Computed values

| formula | system | theory | remark | result |
|---|---|---|---|---|
| gas-phase addition of N2H4 to Ta((CH3)3CN)(N(CH3)2)3 to give Ta((CH3)3CNH)(N(CH3)2)3(NH2NH) (with N2H4 as the second reactant) | - | transition-state theory with Eckart tunneling on PW6B95-D3(BJ)//ωB97X-D3(BJ) | not checked against measurements; may be far slower at low pressure | common logarithm of the high-pressure limiting rate coefficient in cm³ molecule⁻¹ s⁻¹ at 100 °C -22.5; common logarithm of the high-pressure limiting rate coefficient in cm³ molecule⁻¹ s⁻¹ at 200 °C -21.0; common logarithm of the high-pressure limiting rate coefficient in cm³ molecule⁻¹ s⁻¹ at 300 °C -19.9; common logarithm of the high-pressure limiting rate coefficient in cm³ molecule⁻¹ s⁻¹ at 400 °C -19.1 |
| gas-phase protolysis Ru(EtCp)(dmpd) + N2H4 → Ru(NH2NH)(dmpd) + EtCpH | EtCpH: 1-ethylcyclopentadiene, dmpd: 2,4-dimethylpentadienyl | transition-state theory with Eckart tunneling on PW6B95-D3(BJ)//ωB97X-D3(BJ) | the same calculation in ωB97M-V missed its lab check on rates; part of the path wasn't followed, so the barrier may be higher | common logarithm of the high-pressure limiting rate coefficient in cm³ molecule⁻¹ s⁻¹ at 100 °C -38.1; common logarithm of the high-pressure limiting rate coefficient in cm³ molecule⁻¹ s⁻¹ at 200 °C -33.3; common logarithm of the high-pressure limiting rate coefficient in cm³ molecule⁻¹ s⁻¹ at 300 °C -30.1; common logarithm of the high-pressure limiting rate coefficient in cm³ molecule⁻¹ s⁻¹ at 400 °C -27.9 |
| gas-phase oxidative-addition pathway from RhCl(PF3) + NH3 to RhH(NH2)Cl(PF3) | - | transition-state theory with Eckart tunneling on PBE0-D3(BJ)//ωB97X-D3(BJ) | the same calculation in ωB97M-V missed its lab check on rates; needs a change of spin, so may be far slower; may be far slower at low pressure | log₁₀ k_∞ at 100 °C (singlet PES, k_∞ in cm³ molec⁻¹ s⁻¹) -14.9; log₁₀ k_∞ at 200 °C (singlet PES, k_∞ in cm³ molec⁻¹ s⁻¹) -14.7; log₁₀ k_∞ at 300 °C (singlet PES, k_∞ in cm³ molec⁻¹ s⁻¹) -14.4; log₁₀ k_∞ at 400 °C (singlet PES, k_∞ in cm³ molec⁻¹ s⁻¹) -14.3 |
| the gas-phase ligand exchange Si(CH3)3(N(CH3)2) + AlCl3 → SiCl(CH3)2(N(CH3)2) + Al(CH3)Cl2 | - | transition-state theory with Eckart tunneling on PW6B95-D3(BJ)//ωB97X-D3(BJ) | not checked against measurements; the pair may be trapped as a complex | common logarithm of the high-pressure limiting rate coefficient in cm³ molecule⁻¹ s⁻¹ at 100 °C -22.2; common logarithm of the high-pressure limiting rate coefficient in cm³ molecule⁻¹ s⁻¹ at 200 °C -20.8; common logarithm of the high-pressure limiting rate coefficient in cm³ molecule⁻¹ s⁻¹ at 300 °C -19.8; common logarithm of the high-pressure limiting rate coefficient in cm³ molecule⁻¹ s⁻¹ at 400 °C -19.1 |
| gas-phase abstraction from RhH(CO)4 by atomic hydrogen to form Rh(CO)4 and H2 | - | transition-state theory with Eckart tunneling on r²SCAN-D4//ωB97X-D3(BJ) | not checked against measurements | common logarithm of the high-pressure limiting rate coefficient in cm³ molecule⁻¹ s⁻¹ at 100 °C -9.1; common logarithm of the high-pressure limiting rate coefficient in cm³ molecule⁻¹ s⁻¹ at 200 °C -9.3; common logarithm of the high-pressure limiting rate coefficient in cm³ molecule⁻¹ s⁻¹ at 300 °C -9.4; common logarithm of the high-pressure limiting rate coefficient in cm³ molecule⁻¹ s⁻¹ at 400 °C -9.5 |
| gas-phase silylation reaction CoCl2 + SiH4 → Co(SiH3)Cl + HCl | - | transition-state theory with Eckart tunneling on CCSD(T)//ωB97X-D3(BJ) | not checked against measurements; its basis overbinds saddles with such heavy atoms, so the barrier is probably too low | common logarithm of the high-pressure limiting rate coefficient in cm³ molecule⁻¹ s⁻¹ at 100 °C -31.0; common logarithm of the high-pressure limiting rate coefficient in cm³ molecule⁻¹ s⁻¹ at 200 °C -26.8; common logarithm of the high-pressure limiting rate coefficient in cm³ molecule⁻¹ s⁻¹ at 300 °C -24.0; common logarithm of the high-pressure limiting rate coefficient in cm³ molecule⁻¹ s⁻¹ at 400 °C -22.0 |
| the gas-phase abstraction Ru(PhEt)(chd) + H → Ru(cyclo[CH2CHCHCHCHCH])(PhEt) + H2 | PhEt: ethylbenzene, chd: 1,3-cyclohexadiene | transition-state theory with Eckart tunneling on PW6B95-D3(BJ)//ωB97X-D3(BJ) | not checked against measurements | common logarithm of the high-pressure limiting rate coefficient in cm³ molecule⁻¹ s⁻¹ at 100 °C -11.7; common logarithm of the high-pressure limiting rate coefficient in cm³ molecule⁻¹ s⁻¹ at 200 °C -11.6; common logarithm of the high-pressure limiting rate coefficient in cm³ molecule⁻¹ s⁻¹ at 300 °C -11.4; common logarithm of the high-pressure limiting rate coefficient in cm³ molecule⁻¹ s⁻¹ at 400 °C -11.3 |
| the gas-phase ligand exchange TiCl4 + Si2H6 → TiHCl3 + SiH3SiH2Cl | - | transition-state theory with Eckart tunneling on PW6B95-D3(BJ)//ωB97X-D3(BJ) | not checked against measurements | common logarithm of the high-pressure limiting rate coefficient in cm³ molecule⁻¹ s⁻¹ at 100 °C -29.1; common logarithm of the high-pressure limiting rate coefficient in cm³ molecule⁻¹ s⁻¹ at 200 °C -25.8; common logarithm of the high-pressure limiting rate coefficient in cm³ molecule⁻¹ s⁻¹ at 300 °C -23.6; common logarithm of the high-pressure limiting rate coefficient in cm³ molecule⁻¹ s⁻¹ at 400 °C -22.1 |
| the gas-phase abstraction Ir(acac)(cod) + H → Ir(cyclo[CH2CH2CHCHCH2CHCHCH])(acac) + H2 | acac: acetylacetonate, cod: 1,5-cyclooctadiene | transition-state theory with Eckart tunneling on r²SCAN-D4//ωB97X-D3(BJ) | not checked against measurements | common logarithm of the high-pressure limiting rate coefficient in cm³ molecule⁻¹ s⁻¹ at 100 °C -9.2; common logarithm of the high-pressure limiting rate coefficient in cm³ molecule⁻¹ s⁻¹ at 200 °C -9.4; common logarithm of the high-pressure limiting rate coefficient in cm³ molecule⁻¹ s⁻¹ at 300 °C -9.5; common logarithm of the high-pressure limiting rate coefficient in cm³ molecule⁻¹ s⁻¹ at 400 °C -9.6 |
| gas-phase formation of ZrCl3I and SiH2ClI from ZrCl4 and SiH2I2 via ligand exchange | - | transition-state theory with Eckart tunneling on r²SCAN-D4//ωB97X-D3(BJ) | not checked against measurements | common logarithm of the high-pressure limiting rate coefficient in cm³ molecule⁻¹ s⁻¹ at 100 °C -26.1; common logarithm of the high-pressure limiting rate coefficient in cm³ molecule⁻¹ s⁻¹ at 200 °C -23.7; common logarithm of the high-pressure limiting rate coefficient in cm³ molecule⁻¹ s⁻¹ at 300 °C -22.1; common logarithm of the high-pressure limiting rate coefficient in cm³ molecule⁻¹ s⁻¹ at 400 °C -21.0 |
| gas-phase oxidative addition IrCp(CO) + NH3 → IrH(NH2)Cp(CO) | - | transition-state theory with Eckart tunneling on ωB97M-V//ωB97X-D3(BJ) | this method missed its lab check on rates; needs a change of spin, so may be far slower; overstated, as the saddle lies below the reactants; may be far slower at low pressure; strong spin-orbit coupling is left out | log₁₀ k_∞ at 100 °C (singlet PES, k_∞ in cm³ molec⁻¹ s⁻¹) -9.3; log₁₀ k_∞ at 200 °C (singlet PES, k_∞ in cm³ molec⁻¹ s⁻¹) -9.8; log₁₀ k_∞ at 300 °C (singlet PES, k_∞ in cm³ molec⁻¹ s⁻¹) -10.4; log₁₀ k_∞ at 400 °C (singlet PES, k_∞ in cm³ molec⁻¹ s⁻¹) -10.9 |
| gas-phase proton-transfer reaction NbI5 + N2H4 → Nb(NH2NH)I4 + HI | - | transition-state theory with Eckart tunneling on ωB97M-V//ωB97X-D3(BJ) | this method missed its lab check on rates; overstated, as the saddle lies below the reactants | common logarithm of the high-pressure limiting rate coefficient in cm³ molecule⁻¹ s⁻¹ at 100 °C -9.5; common logarithm of the high-pressure limiting rate coefficient in cm³ molecule⁻¹ s⁻¹ at 200 °C -10.4; common logarithm of the high-pressure limiting rate coefficient in cm³ molecule⁻¹ s⁻¹ at 300 °C -11.3; common logarithm of the high-pressure limiting rate coefficient in cm³ molecule⁻¹ s⁻¹ at 400 °C -11.9 |